Calculated properties

Y$_2$SiS (001) [I4$_1$/amd] by DFT-r2SCAN => surface energy 0.79 J/m²
Mg$_2$Hg [Pnma] by DFT-r2SCAN => energy of formation -0.23 eV per atom [measured: Mg2Hg (phase not stated): formation enthalpy -79.9 kJ/mol (298 K, Knudsen effusion mass spectrometry)]
Pr$_3$NbO$_4$Cl$_6$ [P6$_3$/m] by DFT-HSE06 (remark: 4f levels left out) => calculated least direct gap 4.52 eV
ZrMnNi [Amm2] by DFT-r2SCAN => largest atomic moment 3.29 μB, magnetisation 0.66 T, size of the spin polarisation at Fermi level 12 %, lead of parallel spins over the best other order 22 meV per magnetic atom